First-principles data

Zr2MoIn (P4/mmm), (001) surface by DFT (r2SCAN) → specific surface energy 1.47 J/m2
Ni6AlGe (P4/mmm), (111) surface by DFT (r2SCAN) → specific surface energy 2.20 J/m2
orthorhombic GdScO3, (001) surface by DFT (r2SCAN) → specific surface energy 1.51 J/m2
Zr2PbC MAX phase, (10-10) surface by DFT-PBEsol → specific surface energy 1.63 J/m2
cubic perovskite SrCrO3 (Pm-3m), (210) surface by DFT (r2SCAN) → specific surface energy 0.96 J/m2
alpha-Nb2C (Pnma), (111) surface by DFT (r2SCAN) → specific surface energy 2.91 J/m2
chalcopyrite CdSnAs2 (I-42d), (101) surface by r2SCAN+rVV10 → specific surface energy 0.69 J/m2
NdMg2FeO6 (Pc), (010) surface by r2SCAN+U → specific surface energy 1.12 J/m2
Mg2 N4 Si1 Sn1 (I-42m), (102) surface by r2SCAN+rVV10 → specific surface energy 2.10 J/m2
wurtz-stannite AgCd2GaS4, (110) surface by r2SCAN+rVV10 → specific surface energy 0.47 J/m2
Au7 Pd5 (C2/m), (001) surface by DFT (r2SCAN) → specific surface energy 1.10 J/m2
Na4 O4 Si1 (P-1), (110) surface by DFT (r2SCAN) → specific surface energy 0.64 J/m2
Mo1 Zn3 Zr4 (P4/mmm), (104) surface by DFT (r2SCAN) → specific surface energy 1.87 J/m2
C12H7O3F (P-1), (-111) surface by r2SCAN+rVV10 → specific surface energy 0.17 J/m2
Fe3Ge (Pm-3m), (110) surface by DFT (r2SCAN) → specific surface energy 2.06 J/m2
Ti1 W7 (P4/mmm), (312) surface by DFT (r2SCAN) → specific surface energy 3.66 J/m2
Al2 Pd1 (Fm-3m), (110) surface by DFT (r2SCAN) → specific surface energy 1.39 J/m2
chalcopyrite ZnSnP2, (112) surface by DFT (r2SCAN) (remark: may be polar) → specific surface energy 1.01 J/m2
Pt3 Rh1 (I4/mmm), (111) surface by DFT (r2SCAN) → specific surface energy 1.99 J/m2
In1 Mg2 N4 Sb1 (Pmn2_1), (120) surface by DFT (r2SCAN) → specific surface energy 1.41 J/m2
Ca2NiIrO6 (P21/c), (10-1) surface by DFT (r2SCAN) (remark: may be polar) → specific surface energy 1.37 J/m2
Ir1 O1 Ti3 (Cmcm), (010) surface by DFT (r2SCAN) → specific surface energy 2.00 J/m2
chalcopyrite BeSnAs2, (110) surface by DFT (r2SCAN) → specific surface energy 0.83 J/m2
Ba1 I3 Rb1 (R-3), (01-12) surface by DFT (r2SCAN) → specific surface energy 0.13 J/m2